Calculated properties

r2SCAN+U predicts that an interstitial magnesium atom (Mg<sub>i</sub>) in barium ruthenium oxide (Ba<sub>2</sub>Ru<sub>7</sub>O<sub>18</sub>) (P-1) has a binding energy (BE) of one additional Mg atom of 3.77 eV, an insertion voltage for a single Mg atom of 1.88 V, a lattice volume expansion due to a single magnesium interstitial of 9.4 Å3 and a change in total cell magnetisation on addition of one magnesium atom of 2 μ_B. r²SCAN predicts that an interstitial magnesium atom (Mg<sub>i</sub>) in MnP-type IrSi (remark: with the framework broken) has a binding energy (BE) of one additional Mg atom of -1.80 eV. r²SCAN gives an interstitial magnesium atom (Mg<sub>i</sub>) in tungsten nitride (W<sub>5</sub>N<sub>6</sub>) (P6<sub>3</sub>/mcm) a binding energy (BE) of one additional Mg atom of -0.04 eV, an insertion voltage for a single Mg atom of -0.02 V, a lattice volume expansion due to a single magnesium interstitial of 4.9 Å3 and a change in total cell magnetisation on addition of one magnesium atom of 0.00 μ_B. r2SCAN+rVV10 gives an interstitial magnesium atom (Mg<sub>i</sub>) in ordered Cd<sub>0.875</sub>Zn<sub>0.125</sub>Te (F-43m) (remark: with one Cd atom pushed out of its site, with the framework broken) a binding energy (BE) of one additional Mg atom of -0.84 eV.